According to r²SCAN with a full core hole, an O atom (of a hydroxyl; neighbours Zn at 1.97 Å (which has 4 O), Ga at 2.21 Å (5 O), In at 2.25 Å (6 O); H at 0.968 Å; 0.97 Å from the defect) at interstitial H (charge +1; as a hydroxyl; nearest metals Zn at 2.5 Å, Ga at 2.7 Å, In at 2.8 Å, Zn at 2.9 Å and Zn at 3.0 Å) in amorphous InGaZnO4 of low density (5.53 g/cm³) (1 eV broadening, energy scale calibrated to ZnO's measured peak) (remark: such values missed their lab check; a learned potential made the glass) has an oxygen K-edge XAS onset (0.25 Mb cross-section threshold) of 533.43 eV, a centroid energy of the O K-edge absorption spectrum between 528 and 548 eV of 539.42 eV, an O K-edge NEXAFS peak position (1st of 3) of 535.9 eV, a position of the 2nd of 3 oxygen K-edge absorption peaks of 539.4 eV and an energy of the 3rd of 3 peaks in the O K-edge XAS spectrum of 541.7 eV.